Simulation summary

crystal & system & functional & remark & In 3d XPS binding energy shift vs. the mean over In atoms in the defect-free film [eV] \\
\hline
amorphous InGaZnO4 quenched at 3 K/ps & In atom (neighbours O at 2.05, 2.15, 2.16, 2.21, 2.22 and 2.25 Å; nearest metal Ga at 3.01 Å), pristine structure from quench run 4 & LAK ΔSCF on r2SCAN geometries & not checked against measurements; a learned potential made the glass & -0.07 \\